{"compound": "alpha-gallium(III) nitride", "system": "nearest-neighbor v(Ga)–Ca(Ga) pair, total magnetic moment 2 μB for q = -2 and 1 μB for q = -3", "method": "HSE06 hybrid DFT", "remark": "one charge is never the lowest (negative U); the pair isn't bound at some charges; from an extrapolated curve; such barriers missed their lab check, and real ones can be far lower", "classical activation energy for electron capture at charge -2, from the CC diagram [eV]": 0.12, "classical hole capture barrier at charge -3 from the configuration coordinate diagram [eV]": 1.97}
{"compound": "beta-gallium(III) oxide", "space_group": "C2/m", "system": "nearest-neighbor H(i)–Zn(Ga) pair, Ga site with 4 O ligands, mean bond length 1.84 Å, net spin moment 1 μB when the charge is +1 and 0 μB when it is 0", "method": "DD-r2SCAN", "remark": "such barriers missed their lab check, and real ones can be far lower", "classical activation energy for electron capture at charge +1, from the CC diagram [eV]": 1.11, "Marcus-theory energy barrier to electron capture, initial charge +1 [eV]": 1.51}